First-principles data

According to ωB97M-V//PBE0-D3(BJ), the gas-phase reaction Ta(NtBu)(NEtMe)3 → Ta(NtBu)H(NEtMe)2 + MeN=CHMe (remark: not checked against measurements) has a single-step barrier height in enthalpy at 298 K of 180.7 kJ mol⁻¹, a Gibbs free energy of activation at 298 K and 1 bar (one step) of 184 kJ mol⁻¹, a Gibbs free energy of activation at 500 K and 1 bar (one step) of 185 kJ mol⁻¹ and a Gibbs free energy of activation at 700 K and 1 bar (one step) of 185 kJ mol⁻¹.

According to ωB97M-V//PBE0-D3(BJ), the gas-phase reaction RhHF2 → RhF + HF (remark: not checked against measurements; unsure, as CCSD(T) disagrees) has a single-step barrier height in enthalpy at 298 K of 73.6 kJ mol⁻¹, a Gibbs free energy of activation at 298 K and 1 bar (one step) of 73 kJ mol⁻¹, a Gibbs free energy of activation at 500 K and 1 bar (one step) of 72 kJ mol⁻¹ and a Gibbs free energy of activation at 700 K and 1 bar (one step) of 73 kJ mol⁻¹.